First-principles data

formula  symmetry  system  method  remark  result
monoclinic La8Pt2S3Se2Te  C2/m  -  PET-MAD-S 1.6 (machine-learned potential)  -  transverse wave speed cT in a polycrystalline solid 2.162 km/s; Debye temperature from elastic wave velocities 236.8 K
trigonal Fe3O14SbSi2Sr3  P321  nickel atom occupying an iron lattice site (NiFe), substituted fraction x = 1/6  PBEsol+DMFT  not the ground state  largest screened d-shell local moment in the paramagnetic phase 4.695 μ_B; largest instantaneous d-shell magnetic moment 4.723 μ_B
trigonal Al2Mg2Se3Te2  P-3m1  -  PBEsol+D3(BJ)  -  incompressibility 43 GPa
Pb5CdSe3Te3  P1  neutral Pb vacancy (next to 1 Se and 5 Te), 24-atom cell, from the pure elements  optB86b-vdW  doubtful: it includes the strain energy of another functional's geometry  E_form 2.00 eV
kotulskite (palladium monotelluride)  P63/mmc  (10-10) surface, 3.6 Å thick film  PBEsol  -  density of states within about 0.2 eV of the Fermi energy 0.620 states/eV per atom
cubic AgCaZn4  F-43m  neutral zinc vacancy defect (VZn), 24 atoms per supercell  r2SCAN  -  avg. 1NN radial relaxation around the defect (+ outward, − inward) 0.002 Å; maximum displacement of a host atom from its unrelaxed position 0.111 Å
monoclinic potassium thiotellurite  P21/c  niobium atom occupying a tellurium lattice site (NbTe), substituted fraction x = 1/4  r2SCAN  doubtful: the moment doesn't fit the electron count, so bands are partly filled on this k-mesh  M_tot per cell 0.502 μ_B; highest spin magnetic moment among all atomic sites 0.166 μ_B
WPd5Cu4  P4/mmm  (110) surface, 7.9 Å film  r2SCAN+SOC  -  density of states within about 0.2 eV of the Fermi energy 0.660 states/eV per atom
tetragonal Br5Cs2HfI  I4mm  -  r2SCAN  -  atomic volume 38.4 Å^3/atom
monoclinic HfSeTe  C2/m  ultrathin sheet, 1 ML  rVV10  -  calculated band-gap energy 0.00 eV
tetragonal AgNa2O4P  I-42m  -  r2SCAN  -  unit-cell edge length a 4.867 Å; c-axis length 9.143 Å; ρ 3.816 g/cc; mean nearest-neighbour distance 1.826 Å; min. internuclear distance 1.546 Å
trigonal CHfN2Ti2  P-3m1  phosphorus atom occupying a nitrogen lattice site (PN) (site 3 of 3), substituted fraction x = 1/16  MACE-MPA-0 (machine-learned potential)  -  energy of substitution 3.61 eV
tetragonal CuFSSr  P4/nmm  bromine atom occupying a fluorine lattice site (BrF), substituted fraction x = 1/8  r2SCAN  -  energy of substitution 4.94 eV
monoclinic Co3MnNi3Pd  Pm  -  optB86b-vdW  doubtful: it includes the strain energy of another functional's geometry  energy of mixing ΔE_mix (reference states: MnPdNi6 and MnPdCo6, both in space group P-6m2) 20.04 meV/atom
HgZn2S2Se  P3m1  (11-20) surface, 9.9 Å film  HISS+SOC  -  electron affinity χ 3.98 eV
ilmenite-type zinc metagermanate  R-3  iridium atom occupying a zinc lattice site (IrZn), substituted fraction x = 1/8  optB88-vdW  -  calculated maximum bandgap in the neighbourhood of the Fermi energy 1.362 eV; calculated E_gap (HOMO-LUMO) 0.000 eV